Au2InPdSb2 (R3m); r2SCAN meta-GGA; formation energy -0.08 eV/atom
gamma-KNO3; GW (G0W0 from PBEsol); calculated band gap 7.05 eV
MoZr2TiN4 (Cmmm); DFT (PBEsol) (remark: without LO-TO splitting); highest zone-center phonon 616 cm-1
Y2AgAuTe (P-6m2), under 1.5 GPa; HSE06 hybrid DFT; volume 26.1 Å³/atom
HfMoN (P4/nmm); r²SCAN+SOC; density of states within about 0.2 eV of the Fermi level 0.364 states/eV per atom
BeCuAgSnTe4 (I-4); LMBJ; electron effective mass 0.23 m_e
B3N2As (C222); r2SCAN meta-GGA; hole mass (harmonic mean over directions) 0.346 m_e
Ti4AsSiN2 (P-6m2); DFT (PBEsol); formation energy -1.38 eV/atom